r²SCAN predicts that Ir3Cu (C2/m) has a 5d-projected local density of states at the Fermi level per eV per iridium atom of 0.75 and a 3d-projected local density of states at the Fermi level per eV per copper atom of 0.29.

r²SCAN predicts that AlGa<sub>2</sub>La<sub>8</sub> (Immm) has a 5d-projected local density of states at the Fermi level per eV per lanthanum atom of 1.04, a 4f-projected local density of states at the Fermi level per eV per lanthanum atom of 0.14, a 4s-projected local density of states at the Fermi level per eV per gallium atom of 0.041, a 4p-projected local density of states at the Fermi level per eV per gallium atom of 0.39 and a 3p-projected local density of states at the Fermi level per eV per aluminum atom of 0.45.

r²SCAN gives Rh<sub>4</sub>Sn<sub>4</sub>Sr<sub>3</sub> (I-43m) a 4d-projected local density of states at the Fermi level per eV per strontium atom of 0.34, a 4d-projected local density of states at the Fermi level per eV per rhodium atom of 0.46, a 5s-projected local density of states at the Fermi level per eV per tin atom of 0.049 and a 5p-projected local density of states at the Fermi level per eV per tin atom of 0.35.

r²SCAN gives Ce2WC2 (P42/mnm) a 5d-projected local density of states at the Fermi level per eV per cerium atom of 0.39, a 4f-projected local density of states at the Fermi level per eV per cerium atom of 1.68, a 5d-projected local density of states at the Fermi level per eV per tungsten atom of 0.45 and a 2p-projected local density of states at the Fermi level per eV per carbon atom of 0.075.

r²SCAN gives B<sub>6</sub>Ni<sub>20</sub>Zn<sub>3</sub> (Fm-3m) a 3d-projected local density of states at the Fermi level per eV per nickel atom of 0.53, a 3d-projected local density of states at the Fermi level per eV per zinc atom of 0.015 and a 2p-projected local density of states at the Fermi level per eV per boron atom of 0.16.

r²SCAN gives Mn<sub>12</sub>P<sub>7</sub>Yb<sub>2</sub> (P-6) a 5d-projected local density of states at the Fermi level per eV per ytterbium atom of 0.35, a 4f-projected local density of states at the Fermi level per eV per ytterbium atom of 0.76, a 3d-projected local density of states at the Fermi level per eV per manganese atom of 0.60 and a 3p-projected local density of states at the Fermi level per eV per phosphorus atom of 0.11.

r²SCAN gives BGa<sub>2</sub>Pt<sub>6</sub> (Fm-3m) a 5d-projected local density of states at the Fermi level per eV per platinum atom of 0.47, a 4s-projected local density of states at the Fermi level per eV per gallium atom of 0.039, a 4p-projected local density of states at the Fermi level per eV per gallium atom of 0.42 and a 2p-projected local density of states at the Fermi level per eV per boron atom of 0.22.

r²SCAN predicts that La<sub>2</sub>Mg<sub>6</sub>Si<sub>3</sub> (P-62m) has a 5d-projected local density of states at the Fermi level per eV per lanthanum atom of 0.25, a 4f-projected local density of states at the Fermi level per eV per lanthanum atom of 0.030 and a 3p-projected local density of states at the Fermi level per eV per silicon atom of 0.066.

r²SCAN predicts that Ag<sub>4</sub>Au<sub>3</sub>Pt<sub>2</sub> (C2/m) has a 5d-projected local density of states at the Fermi level per eV per platinum atom of 0.51, a 4d-projected local density of states at the Fermi level per eV per silver atom of 0.056 and a 5d-projected local density of states at the Fermi level per eV per gold atom of 0.10.

r²SCAN gives Rh<sub>4</sub>Sc<sub>5</sub>Si<sub>10</sub> (P4/mbm) a 3d-projected local density of states at the Fermi level per eV per scandium atom of 0.62, a 4d-projected local density of states at the Fermi level per eV per rhodium atom of 0.30 and a 3p-projected local density of states at the Fermi level per eV per silicon atom of 0.22.

r²SCAN gives BaInRh<sub>2</sub> (P6<sub>3</sub>/mmc) a 5d-projected local density of states at the Fermi level per eV per barium atom of 0.24, a 4d-projected local density of states at the Fermi level per eV per rhodium atom of 1.23, a 5s-projected local density of states at the Fermi level per eV per indium atom of 0.041 and a 5p-projected local density of states at the Fermi level per eV per indium atom of 0.47.

r²SCAN gives InTiZn<sub>2</sub> (P4/mmm) a 3d-projected local density of states at the Fermi level per eV per titanium atom of 1.26, a 3d-projected local density of states at the Fermi level per eV per zinc atom of 0.010, a 5s-projected local density of states at the Fermi level per eV per indium atom of 0.006 and a 5p-projected local density of states at the Fermi level per eV per indium atom of 0.15.

r²SCAN gives CoGeIrTi (I-4m2) a 3d-projected local density of states at the Fermi level per eV per titanium atom of 0.18, a 3d-projected local density of states at the Fermi level per eV per cobalt atom of 0.24, a 5d-projected local density of states at the Fermi level per eV per iridium atom of 0.068, a 4s-projected local density of states at the Fermi level per eV per germanium atom of 0.003 and a 4p-projected local density of states at the Fermi level per eV per germanium atom of 0.070.

r²SCAN gives AlAu<sub>12</sub>In<sub>3</sub> (P4/mmm) a 5d-projected local density of states at the Fermi level per eV per gold atom of 0.097, a 5s-projected local density of states at the Fermi level per eV per indium atom of 0.13, a 5p-projected local density of states at the Fermi level per eV per indium atom of 0.44 and a 3p-projected local density of states at the Fermi level per eV per aluminum atom of 0.45.

r²SCAN predicts that Fe5CoPt4 (Pmmm) has a 3d-projected local density of states at the Fermi level per eV per iron atom of 0.72, a 3d-projected local density of states at the Fermi level per eV per cobalt atom of 0.48 and a 5d-projected local density of states at the Fermi level per eV per platinum atom of 0.20.

r²SCAN predicts that CoPdRhS<sub>4</sub> (Imma) has a 3d-projected local density of states at the Fermi level per eV per cobalt atom of 0.52, a 4d-projected local density of states at the Fermi level per eV per palladium atom of 0.76, a 4d-projected local density of states at the Fermi level per eV per rhodium atom of 0.45 and a 3p-projected local density of states at the Fermi level per eV per sulfur atom of 0.39.